DFT results

DFT-HSE06 predicts that the (10-10) surface plane of CrLiCs2Br6 in P-3m1, #164 (19.3-Å-thick slab) has a magnetic moment of 0.3 Bohr magnetons per atom.

DFT-HSE06 predicts that ReTl2Cl2Br4 in C2/m, #12 (remark: not the ground state) has a shortest interatomic contact of 2.350 Å.

DFT-r2SCAN predicts that a free-standing 2D crystal of V2PtTe6 has a density of states within about 0.4 eV of the Fermi energy of 0.466 states/eV per atom, an electron spin polarization in an energy window around EF of 44.18 % and a largest atomic spin magnetic moment of 1.711 Bohr magnetons.

DFT-r2SCAN predicts that Zr2LaBaN5 in P4/mmm, #123 has a cell volume per atom of 16 Å³/atom.

optPBE-vdW predicts that the (001) surface plane of SnInSe3 in P-1, #2 (21.6-Å-thick slab) has an E_vac − EF of 5.3 eV.

HSEsol predicts that a tin substitutional on indium in InCuMg2Se4 in Cm, #8 (1 in every 6 substituted) (remark: doubtful) has a total spin moment ms of the cell of 1 Bohr magnetons.

DFT-r2SCAN predicts that the (0001) surface plane of InZn2Ba4 in R-3m, #166 (9.3-Å-thick slab) has a mean nearest-neighbour distance of 3.533 Å, a height difference between the highest and lowest nuclei in the film of 7.165 Å and a shortest interatomic contact of 3.498 Å.

HISS gives the (001) surface of ScBiO4 in P2/c (8.0 Å film) a calculated Eg of 2.8 eV.